Computed values

Task: estimate the HSE06 hybrid DFT result for B on Mg's site next to Ti on Mg's site in MgO [Fm-3m] (charge -1, spin 1, about Cs symmetry, nucleus: Mg with 6 O at 1.96 to 2.14 Å, 6.64 Å from the atom with the most spin) (remark: the isotropic part lacks core polarization).
Answer: ²⁵Mg isotropic hyperfine coupling constant -1.30 MHz and b(²⁵Mg) = (A∥ − a)/2 -0.10 MHz

Task: estimate the r2SCAN meta-GGA result for Ru substituting for Al at the coincidence interface of Al3Sc(111) with Ti-terminated TiN(111) (one solute atom per 0.87 nm², matched at 1:4 surface cells, rotated by 0°, TiN strained by -3.4% and -3.4%) (remark: not checked against measurements; an idealized interface, with no sites tried inside the TiN).
Answer: min E_seg vs. substitutional solute in bulk Al3Sc (E_seg < 0: segregation favored) 0.27 eV

Task: estimate the r2SCAN+rVV10 result for the band of the C-C stretch of CH3 bonded to C (the lower in wavenumber of 2 such; 3 modes per cell) at the reacting site after the step O-H* + Hf(OiPr)4 → O-Hf(OiPr)3* + iPrOH on (101) surface of α-cristobalite SiO2 with 4.9 Q³ silanols/nm² (1.6 nm² per periodic cell) (remark: not checked against measurements; the product may have lower forms).
Answer: I_IR per cell (E ⊥ surface) 16 km/mol

Q: What does rev-vdW-DF2 give for Al(CH3)Cl adsorbed on Al/Cu-terminated η2-CuAl(001) (axes b < c < a)?
A: The minimum adsorbate–surface Al–Cu distance is 2.53 Å, the shortest Al(adsorbate)–Al(surface) bond length is 2.73 Å, the minimum adsorbate–surface Cl–Al distance is 2.34 Å, the internal Al-C bond length of the adsorbate is 1.97 Å, the internal C-H bond length of the adsorbate is 1.10 Å and the internal Al-Cl bond length of the adsorbate is 2.34 Å.

Task: estimate the RPBE result for a single Al atom adsorbed on the Co(0001) surface at a biaxial tensile strain of 1.5% (remark: not checked against measurements).
Answer: hopping diffusion barrier E_hop along the lowest-barrier direction 0.038 eV

Task: estimate the TASK result for (V_O + F) near the interface of amorphous SiO2 with overlying orthorhombic Hf0.5Zr0.5O2(100) (1.8 Å from interface 1, on the orthorhombic Hf0.5Zr0.5O2 side) (remark: one site in one model; shallow levels aren't counted).
Answer: stable charge q for E_F at the VBM of orthorhombic Hf0.5Zr0.5O2 1 e and stable charge state with the Fermi level at the CBM of orthorhombic Hf0.5Zr0.5O2 0.00 e

Task: estimate the RPBE result for diffusion of phosphorus along the Σ3 (112)[1-10] symmetrical tilt grain boundary in body-centered cubic molybdenum (remark: the same calculation in r2SCAN missed its lab check).
Answer: E_a along [1-10], with any defect formation energy included 2.95 eV, E_a along [11-1], with any defect formation energy included 3.18 eV, minimum activation energy over directions, referenced to bulk diffusion -0.66 eV and activation enthalpy of s·δ·D_gb relative to volume diffusion, lowest-energy direction -1.10 eV

Task: estimate the PBEsol on r2SCAN geometries result for an Nb atom dissolved interstitially in amorphous TiSi (starting positions at the largest voids, after relaxation, mean over sites) (remark: the same calculation in r2SCAN missed its lab check; a learned potential made the glass; single hops understate the barrier to diffusion).
Answer: activation energy of the lowest-barrier elementary jump 1.34 eV and E_sol(TS) of the lowest-barrier hop, ref. bulk Nb 1.37 eV

Task: estimate the LAK ΔSCF on r2SCAN geometries result for a Ga atom (neighbours O at 1.85, 1.87, 1.88, 2.08 and 2.14 Å; nearest metal In at 2.99 Å) in In-Ga-Zn oxide (amorphous, 1:2:1 metal atomic ratio) (defect-free, melt-quenched sample 7) (remark: not checked against measurements; a learned potential made the glass).
Answer: gallium 2p core-level binding energy minus its mean value in the film without defects 0.09 eV

Q: What does r2SCAN on HSE06 geometries give for Be on Si's site next to S on C's site in 4H-SiC [P63mc] (4H polytype, charge +1, spin 1/2, on the hexagonal site of Si and the quasi-cubic site of C, about C1 symmetry, nucleus: Si with 4 C at 1.87 to 1.89 Å, 1.87 Å from the atom with the most spin, the higher in isotropic coupling's size of 2 such)?
A: The spin density integrated over the atom's Voronoi cell is 0.001 electrons.

Q: What does LAK on r2SCAN geometries give for a Ga atom (bonded to 5 O; 3.23 Å from the defect) at an O vacancy with one H 2.2 Å away (charge -1; as H on metal; the missing O was bonded to 2 Ga and 1 Zn; the metals nearest to the vacant site are Ga at 1.4 Å, Ga at 1.6 Å, Zn at 2.4 Å, Ga at 2.7 Å and Zn at 3.1 Å) in a-Ga-Zn-O (cation ratio Ga:Zn = 5:1) (remark: such values missed their lab check; a learned potential made the glass; metals trap two of the electrons)?
A: The quadrupole interaction constant C_Q of the ⁷¹Ga nucleus is 14.1 MHz.

Q: What does ωB97X-D3(BJ) give for the gas-phase protolysis TaH2Cp2F + HF → TaHCp2F2 + H2?
A: The r(H-H) for the newly formed bond in product 2 is 0.76 Å and the Mayer bond order of the newly formed hydrogen–hydrogen bond in the second product is 1.00.

Q: What does optB88-vdW//rev-vdW-DF2 give for the reaction Rh(acac)3(g) + 9 N2H4(g) → Rh(s) + 6 CO(g) + 21/2 H2(g) + 9 N2(g) + 9 CH4(g) (acac: acetylacetonate) (remark: this method missed its lab check, putting depositions too far uphill)?
A: The reaction energy without zero-point or thermal corrections is -3.37 eV, the reaction Gibbs energy at 200 °C with all gaseous species at partial pressures of 1 bar is -23.51 eV, the reaction Gibbs energy at 300 °C with all gaseous species at partial pressures of 1 bar is -26.87 eV and the reaction Gibbs energy at 400 °C with all gaseous species at partial pressures of 1 bar is -30.25 eV.

Q: What does r2SCAN meta-GGA give for antipolar o-Hf0.5Zr0.5O2 (Pbca) with 6.25% Er cation substitution compensated by 1.56% vacancies on the O sublattice (lattice-matched to the polar phase's (111) plane under 0% biaxial strain, own minimum-energy orientation, cation disorder from a single Hf15Zr15Er2O63 SQS) (remark: not checked against measurements)?
A: The smallest of the three pseudocubic lattice parameters is 5.046 Å, the intermediate-length cell edge in the pseudocubic setting is 5.110 Å and the long-axis lattice parameter of the pseudocubic cell is 5.262 Å.

Q: What does RPBE//r2SCAN+rVV10 give for the removal of one surface atom as H2O(g) on fluorinated rutile GeO2(110), with 5.6 terminal F and 5.6 bridging F per nm², after adsorbing 7.5 HF per nm² (1.07 nm² cell) (remark: not checked against measurements; a rebuilt layer, which a real surface needn't reach; an upper bound; sensitive to the slab's thickness)?
A: The minimum removal energy over the sites sampled, any ligands coming from the surface is 0.69 eV.

Q: What does r2SCAN+rVV10 give for the reaction Sc(DME)* + 3 F* → Sc vacancy + ScF3(DME)(g) (DME = 1,2-dimethoxyethane) at a top Sc atom (originally bonded to 5 F) on ScF3(100) at its fivefold site (1.62 nm² slab cell) (remark: not checked against measurements; includes a rearrangement of the surface; the vacancy's form may be peculiar to r2SCAN+rVV10)?
A: The desorption energy of the volatile etch product is 5.62 eV.